Simulation summary

PBEsol run on ordered Ba₂Si₀.₅Ge₀.₅S₂Se₂ (Pm), uniaxial [010] strain of -0.75% (remark: without LO-TO splitting) finished: ω_max(Γ) = 514 1/cm